Computed values

Q: What does the study of doping limits (r²SCAN+rVV10, against HSE06's band edges) give for CdIn4SSb4 (No. 8)?
A: The p-type doping limit above the valence-band top is -0.06 eV and the n-type doping limit below the conduction-band bottom is -0.296 eV.

Q: What does the study of doping limits (r²SCAN+rVV10, against HSE06's band edges) give for AlSiTe3 (No. 162)?
A: The p-type doping limit above the valence-band top is 0.05 eV and the n-type doping limit below the conduction-band bottom is 0.019 eV.

Q: What does the study of doping limits (r²SCAN, against HSE06's band edges) give for the barium molybdenum oxide Ba3Mo2O9 (No. 167)?
A: The p-type doping limit above the valence-band top is 1.40 eV and the n-type doping limit below the conduction-band bottom is -0.31 eV.

Task: estimate the the study of doping limits (r²SCAN, against HSE06's band edges) result for Sr2Bi2O5 (Pnma).
Answer: p-type doping limit above the valence-band top 0.50 eV

Task: estimate the the study of doping limits (r²SCAN, against HSE06's band edges) result for BaO6SrWZn (No. 216).
Answer: p-type doping limit above the valence-band top 1.63 eV

Q: What does the study of doping limits (r²SCAN+rVV10, against HSE06's band edges) give for the cesium lead telluride Cs2Pb2Te3 (No. 15)?
A: The p-type doping limit above the valence-band top is -0.04 eV and the n-type doping limit below the conduction-band bottom is 0.34 eV.

Task: estimate the the study of doping limits (r²SCAN+rVV10, against HSE06's band edges) result for the strontium hafnium sulfide Sr2HfS4 (No. 55).
Answer: p-type doping limit above the valence-band top 0.36 eV

Q: What does the study of doping limits (r²SCAN, against HSE06's band edges) give for the gallium aluminum nitride Ga2AlN3 (No. 36)?
A: The p-type doping limit above the valence-band top is 0.28 eV and the n-type doping limit below the conduction-band bottom is -0.665 eV.

Q: What does the study of doping limits (r²SCAN, against HSE06's band edges) give for the magnesium cadmium selenide Mg2CdSe3 (No. 9)?
A: The p-type doping limit above the valence-band top is 0.24 eV, the n-type doping limit below the conduction-band bottom is -0.40 eV and the higher doping limit is 0.24 eV.

Q: What does the study of doping limits (r²SCAN, against HSE06's band edges) give for defect chalcopyrite Ga2Te4Zn?
A: The p-type doping limit above the valence-band top is 0.38 eV and the n-type doping limit below the conduction-band bottom is 0.60 eV.

Q: What does the study of doping limits (r²SCAN, against HSE06's band edges) give for Ba2AuBi intermetallic (No. 225)?
A: The p-type doping limit above the valence-band top is 0.36 eV.

Task: estimate the the study of doping limits (r²SCAN, against HSE06's band edges) result for wurtzite MgTe.
Answer: p-type doping limit above the valence-band top 0.13 eV and n-type doping limit below the conduction-band bottom -0.06 eV

Q: What does the study of doping limits (r²SCAN, against HSE06's band edges) give for olivine Cd2GeO4?
A: The p-type doping limit above the valence-band top is 1.01 eV.

Task: estimate the the study of doping limits (r²SCAN+rVV10, against HSE06's band edges) result for dmitryivanovite (Al2CaO4).
Answer: p-type doping limit above the valence-band top 1.55 eV and n-type doping limit below the conduction-band bottom 0.15 eV

Q: What does the study of doping limits (r²SCAN+rVV10, against HSE06's band edges) give for defect chalcopyrite CdIn2Te4 (I-4)?
A: The p-type doping limit above the valence-band top is 0.47 eV and the n-type doping limit below the conduction-band bottom is 0.22 eV.

Task: estimate the the study of doping limits (r²SCAN, against HSE06's band edges) result for Ga3O3N (Ima2).
Answer: p-type doping limit above the valence-band top 2.34 eV and n-type doping limit below the conduction-band bottom -0.13 eV

Task: estimate the the study of doping limits (r²SCAN+rVV10, against HSE06's band edges) result for Ga5Sb3SnTe (No. 1).
Answer: p-type doping limit above the valence-band top 0.00 eV and n-type doping limit below the conduction-band bottom 0.47 eV

Q: What does the study of doping limits (r²SCAN, against HSE06's band edges) give for Al4C2SSe (No. 4)?
A: The p-type doping limit above the valence-band top is 0.93 eV, the n-type doping limit below the conduction-band bottom is 0.20 eV and the lower doping limit is 0.20 eV.

Q: What does the study of doping limits (r²SCAN, against HSE06's band edges) give for the strontium tantalum oxide Sr2Ta2O7 (No. 227)?
A: The p-type doping limit above the valence-band top is 0.63 eV.

Q: What does the study of doping limits (r²SCAN, against HSE06's band edges) give for the barium yttrium oxide Ba2Y2O5 (No. 12)?
A: The p-type doping limit above the valence-band top is 0.85 eV.

Task: estimate the the study of doping limits (r²SCAN+rVV10, against HSE06's band edges) result for ordered Hg0.2Cd0.8Te (No. 82).
Answer: p-type doping limit above the valence-band top -0.24 eV and n-type doping limit below the conduction-band bottom -0.057 eV

Q: What does the study of doping limits (r²SCAN, against HSE06's band edges) give for the zirconium tin oxide ZrSnO4 (No. 13)?
A: The p-type doping limit above the valence-band top is 1.27 eV and the n-type doping limit below the conduction-band bottom is 0.49 eV.

Q: What does the study of doping limits (r²SCAN+rVV10, against HSE06's band edges) give for the gallium selenide Ga2Se5 (No. 9)?
A: The p-type doping limit above the valence-band top is 0.00 eV.

Task: estimate the the study of doping limits (r²SCAN+rVV10, against HSE06's band edges) result for double perovskite Ca3O6Te.
Answer: p-type doping limit above the valence-band top 0.84 eV